Computed values

Formula	Case	Theory	Remark	Result
the gas-phase abstraction Ga(C2H5)3 + CH3 → Ga(CH3CH)(C2H5)2 + CH4	-	PW6B95-D3(BJ)//ωB97X-D3(BJ)	-	reaction enthalpy at 298 K -52.5 kJ/mol
the gas-phase abstraction Ti(CH3)2Cp2 + OH → Ti(CH2)(CH3)Cp2 + H2O	-	ωB97M-V//ωB97X-D3(BJ)	this method missed its lab check on transition metals' reaction enthalpies	reaction enthalpy at 298 K -85.0 kJ/mol; Gibbs energy of reaction at 100 °C and 1 bar -90.0 kJ/mol; Gibbs energy of reaction at 200 °C and 1 bar -91.4 kJ/mol; Gibbs energy of reaction at 300 °C and 1 bar -92.9 kJ/mol; Gibbs energy of reaction at 400 °C and 1 bar -94.3 kJ/mol
gas-phase ligand-transfer reaction leading from InCl3 + Al(N(CH3)2)3 to In(N(CH3)2)Cl2 + Al(N(CH3)2)2Cl	-	PW6B95-D3(BJ)//ωB97X-D3(BJ)	not checked against measurements	reaction enthalpy at 298 K 7.8 kJ/mol
the gas-phase oxidative addition RhCp + HBr → RhHCpBr	-	PW6B95-D3(BJ)//ωB97X-D3(BJ)	the same calculation in ωB97M-V missed its lab check on transition metals' reaction enthalpies	reaction enthalpy at 298 K -201.4 kJ/mol
the gas-phase ligand exchange TaH3Cp2 + Zn(C2H5)2 → TaH2(C2H5)Cp2 + ZnH(C2H5)	-	PW6B95-D3(BJ)//ωB97X-D3(BJ)	not checked against measurements	reaction enthalpy at 298 K 38.6 kJ/mol
gas-phase formation of CH3Si(CH3)2PH2 and HCl from SiCl(CH3)3 and PH3 by protonolysis	-	PBE0-D3(BJ)//ωB97X-D3(BJ)	-	reaction enthalpy at 298 K 85.1 kJ/mol
gas-phase reaction Mo(MeCp)(CO)(NO) + SiF(OH)(OSiH3)2 → MoH(OSiF(OSiH3)2)(MeCp)(CO)(NO)	second reactant: a molecular model of a silanol beside a fluoride; surface modeled: silica	PBE0-D3(BJ)//ωB97X-D3(BJ)	not checked against measurements; the path may end in a higher isomer of the product	reaction enthalpy at 298 K -125.7 kJ/mol
vapor-phase exchange reaction [Nb(N(CH3)2)5] + Si2H6 → [NbH(N(CH3)2)4] + CH3N(CH3)SiH2SiH3	-	PBE0-D3(BJ)//ωB97X-D3(BJ)	not checked against measurements	reaction enthalpy at 298 K 15.9 kJ/mol
gas-phase protolysis Pt(CH3)3Cp + N2H4 → Pt(NH2NH)(CH3)3 + CpH	-	r²SCAN-D4//ωB97X-D3(BJ)	the same calculation in ωB97M-V missed its lab check on transition metals' reaction enthalpies	reaction enthalpy at 298 K 119.4 kJ/mol
gas-phase formation of MoOCl2F2 and HCl from MoOCl3F and HF by protonolysis	-	ωB97M-V//ωB97X-D3(BJ)	this method missed its lab check on transition metals' reaction enthalpies	reaction enthalpy at 298 K -22.8 kJ/mol; Gibbs energy of reaction at 100 °C and 1 bar -21.4 kJ/mol; Gibbs energy of reaction at 200 °C and 1 bar -21.0 kJ/mol; Gibbs energy of reaction at 300 °C and 1 bar -20.5 kJ/mol; Gibbs energy of reaction at 400 °C and 1 bar -20.1 kJ/mol
gas-phase Rh(C2H4)2(acac) + H2O oxidative addition yielding RhH(C2H4)2(acac)(OH)	acac: acetylacetonate	PBE0-D3(BJ)//ωB97X-D3(BJ)	the same calculation in ωB97M-V missed its lab check on transition metals' reaction enthalpies	reaction enthalpy at 298 K 102.3 kJ/mol
gas-phase abstraction Cu(hfac)(vtms) + CH3 → Cu(Si(CH2)(CH3)2(CHCH2))(hfac) + CH4	hfac: hexafluoroacetylacetonate, vtms: vinyltrimethylsilane, SiC5H12	PW6B95-D3(BJ)//ωB97X-D3(BJ)	the same calculation in ωB97M-V missed its lab check on transition metals' reaction enthalpies	reaction enthalpy at 298 K -23.3 kJ/mol
the gas-phase protolysis Hf(N(CH3)2)3Cp + HCOOH → Hf(N(CH3)2)3(HCOO) + CpH	-	PW6B95-D3(BJ)//ωB97X-D3(BJ)	the same calculation in ωB97M-V missed its lab check on transition metals' reaction enthalpies	reaction enthalpy at 298 K -19.5 kJ/mol
protolysis reaction Ti(CH3)Cl3(g) + HN(CH3)2(g) → Ti(N(CH3)2)(CH3)Cl2(g) + HCl(g)	-	PW6B95-D3(BJ)//ωB97X-D3(BJ)	the same calculation in ωB97M-V missed its lab check on transition metals' reaction enthalpies	reaction enthalpy at 298 K 49.4 kJ/mol
gas-phase ligand exchange Al(CH3)2Cl + Si(CH3)3(N(CH3)2) → Al(N(CH3)2)(CH3)Cl + Si(CH3)4	-	PBE0-D3(BJ)//ωB97X-D3(BJ)	not checked against measurements	reaction enthalpy at 298 K -36.9 kJ/mol
gas-phase ligand exchange between SiBr4 and In(CH3)3 to form SiBr3CH3 and In(CH3)2Br	-	PBE0-D3(BJ)//ωB97X-D3(BJ)	not checked against measurements	reaction enthalpy at 298 K -118.8 kJ/mol
gas-phase protolysis Co(tmeda)Cl2 + (CH3)2NNH2 → Co(CH3N(CH3)NH)(tmeda)Cl + HCl	tmeda: tetramethylethylenediamine	PBE0-D3(BJ)//ωB97X-D3(BJ)	the same calculation in ωB97M-V missed its lab check on transition metals' reaction enthalpies	reaction enthalpy at 298 K 115.4 kJ/mol
gas-phase Ir(Me-amd)(CO)2 + Cl -> Ir(CH3NC(CH2)NCH3)(CO)2 + HCl	Me-amd: N,N'-dimethylacetamidinate	PW6B95-D3(BJ)//ωB97X-D3(BJ)	the same calculation in ωB97M-V missed its lab check on transition metals' reaction enthalpies	reaction enthalpy at 298 K -34.9 kJ/mol
gas-phase ligand exchange between SnCl4 and SiH(CH3)3 to form SnHCl3 and SiCl(CH3)3	-	r²SCAN-D4//ωB97X-D3(BJ)	not checked against measurements	reaction enthalpy at 298 K -45.5 kJ/mol